Simulation summary

1. Na6MgCl8 (space group Fm-3m): r2SCAN+rVV10 bulk modulus B0 26 GPa
2. Al16Ge6O32(BO4)(AsO4) (space group Pm, #6), spin-restricted: DFT (r2SCAN) ΔEf -2.73 eV per atom
3. Hf3Cu4Si2(10-10) (space group P-62m, #189): DFT-PBEsol E_surf 2.37 J/m^2
4. Zr2O(11-23) (space group P312, #149): DFT-PBEsol E_surf 1.88 J/m^2
5. Y2SiTe(0 0 1) (space group I41/amd, #141): DFT (r2SCAN) work function Φ 3.92 eV
6. rhombohedral Ba2BiSbO6: G0W0@r2SCAN (with r2SCAN's spin-orbit coupling added) minimum vertical band gap from one-shot GW with spin-orbit coupling 4.14 eV, theoretical G₀W₀+SOC gap difference Eg(direct) − Eg(fundamental) 1.12 eV
7. U2Ru2Sn(2 0 1) (space group P4/mbm, #127): DFT (r2SCAN) E_surf 1.11 J/m^2
8. Cs3BiSe3 (space group P213, #198), neutral Se vacancy: DFT (r2SCAN) change in net magnetic moment per vacancy 0.00 μ_B
9. Cd2ZnTe3 (space group Cc, #9): HSE06 with spin-orbit coupling where it matters, at 300 K hole density-of-states effective mass (HSE06) 0.64 m_e
10. ScWN2 (space group P-1): r2SCAN+rVV10 bulk modulus B0 300 GPa
11. LaZnGe (space group P63/mmc, #194): DFT (r2SCAN) theoretical band gap 0.00 eV
12. α-SrSiO3, interstitial C atom: DFT (r2SCAN) ΔM_tot of the cell on adding one C atom 0.00 μ_B
13. Ba3PbTe4(1 0 2) (space group Pmmm, #47): r2SCAN+rVV10 E_surf 0.36 J/m^2
14. HfSnSe (space group P4/nmm), (201) surface: DFT (r2SCAN) work function Φ 4.59 eV
15. CaMgGe (space group Pnma, #62): DFT (r2SCAN) average volume per atom 23.0 Å^3/atom
16. CuGaTeSe (space group I212121, #24), substitutional Ru on the Cu site: r2SCAN+rVV10, against HSE06's band edges donor depth below Ec 0.78 eV, acceptor level above the VBM 1.16 eV, deepest defect transition level, from the nearer of the VBM and CBM 0.45 eV
17. ZrGe3 (space group Cmcm, #63): DFT (r2SCAN) average volume per atom 18.4 Å^3/atom
18. Be2Sn2As3P (space group C2, #5): hybrid DFT (HSE06) theoretical band gap 1.35 eV
19. CaSb2S2F4 (space group I4/mmm, #139): DFT (r2SCAN) average volume per atom 15.7 Å^3/atom
20. MoCoB (space group Pnma, #62), compare: mixture: RPBE Eg (RPBE) 0.00 eV
21. In4GeAs2S (space group I-4): r2SCAN+rVV10 bulk modulus B0 57 GPa
22. TaMo2 (space group Fmmm): DFT (r2SCAN) ΔEf -0.09 eV per atom
23. PtB (space group R-3m), dilute Ga solute: DFT (r2SCAN) solution energy of Ga on the B site 0.72 eV, solution energy of Ga on the B site at saturation 1.76 eV, volume change per Ga atom substituting for B 9.0 Å3, solute–vacancy binding energy of Ga substituting for B 0.41 eV
24. Rb3SiO3(NH2) (space group P-1, #2): DFT (r2SCAN) total magnetic moment per atom 0.00 Bohr magnetons per atom